Formula, Symmetry, Theory, Result
Ti5NbMn6, Immm, r2SCAN meta-GGA, formation enthalpy -0.10 eV atom⁻¹
gamma′-WCo3, -, r2SCAN meta-GGA, formation enthalpy 0.15 eV atom⁻¹
Zr2ZnIn3, Cmmm, r2SCAN meta-GGA, average atomic basin volume of zirconium from Bader analysis 17.4 Å3; average atomic basin volume of zinc from Bader analysis 18.7 Å3; average atomic basin volume of indium from Bader analysis 23.8 Å3
ZnGa3Sb4, I-42m, r²SCAN+rVV10, ε′(633 nm) 12; absorptive part ε_2 of the complex permittivity for 633 nm light 5.7
KTlCuCl3, Cmcm, HSE06 hybrid DFT, calculated minimum vertical gap between the valence and conduction bands 3.17 eV; calculated electronic band gap E_g with SOC included 3.01 eV; calculated min. direct gap (incl. SOC) 3.03 eV
Nb3NiAl3Ge2, P-62m, r2SCAN meta-GGA, reflectance at 450 nm 52 %; reflectance at 550 nm 49 %; reflectance at 633 nm 51 %; reflectance at 650 nm 55 %
lanthanum oxynitrate (LaO(NO3)), Pcca, r²SCAN+rVV10, average atomic basin volume of lanthanum from Bader analysis 18.2 Å3; average atomic basin volume of nitrogen from Bader analysis 5.4 Å3; average atomic basin volume of oxygen from Bader analysis 13.2 Å3
SrBiF5, C2/c, r2SCAN meta-GGA, effective mass of holes at 18° to the bc-plane normal 1.1 m0; m_h* (18° from c) 2.7 m0
antifluorite K2ReBr6, Fm-3m, r²SCAN+rVV10 shifted to the HSE06 gap, absorption coefficient at 589 nm from direct transitions 0.00 per μm; theoretical maximum power conversion efficiency of a 0.5 μm thick solar cell from direct absorption 3.1 %
KMo(BO3)2, R-3, r²SCAN+U, total magnetic moment per atom 0.00 Bohr magnetons per atom
Zr5TiIn3, P6_3/mcm, r2SCAN meta-GGA, bulk modulus B_0 103 GPa
YbAgSb, Pnma, r2SCAN meta-GGA, "CIELAB lightness L* 72; CIELAB a* (+ red, − green) -1; b* (CIELAB color) -5; chroma (C*_ab) 6"
SrPd2As2, I4/mmm, r2SCAN meta-GGA, Sr 4d partial density of states at the Fermi level per eV per Sr atom 0.17; Pd 4d partial density of states at the Fermi level per eV per Pd atom 0.22; As 4s partial density of states at the Fermi level per eV per As atom 0.041; As 4p partial density of states at the Fermi level per eV per As atom 0.33
TiRuIrIn, F-43m, r2SCAN meta-GGA, In 5s electron count per atom (filled states) 1.1; In 5s-band center vs. E_F (occupied states) -7.47 eV; In 5p electron count per atom (filled states) 2.3; In 5p-band center vs. E_F (occupied states) -4.32 eV
ScFe2P2, I4/mmm, r2SCAN meta-GGA, ε′(633 nm) 4.9; absorptive part ε_2 of the complex permittivity for 633 nm light 15
Na3In2RhO6, C2/m, r2SCAN meta-GGA, formation enthalpy -1.70 eV atom⁻¹